First-principles data

* RhCu₃ (Cmmm): PBEsol DOS within ~0.4 eV of E_F 0.670 states/eV per atom
* Ti₃NbN₄ (P4/mmm), neutral C interstitial, 32-atom simulation cell, with respect to the elemental phases: r2SCAN (remark: doubtful: it includes the strain energy of another functional's geometry) ΔE_f 5.06 eV
* Pb₃SSe₂ (I4/mmm), Se-site P, 1/10 substitution: r2SCAN ΔE_sub 2.03 eV
* GaBP₂ (P3m1): PBEsol mean atomic volume 15.6 Å3/atom
* InLiO (P4/mmm): PBEsol DOS within ~0.4 eV of E_F 0.162 states/eV per atom
* WCr2P3 (P-6m2), neutral W-on-Cr antisite, 24-atom cell: PBEsol average outward displacement of the defect's nearest neighbors 0.069 angstrom, maximum host-atom displacement 0.072 angstrom
* RbTlO (P4/nmm), (100) slab, 10.2 Å thick layer: PBE (remark: doubtful: it includes the strain energy of another functional's geometry) surface energy per unit area 0.16 J/m²
* InAlS₃ (Cm), 2D sheet, number of layers: 2: PBE+D3 (remark: doubtful) electron affinity 5.31 eV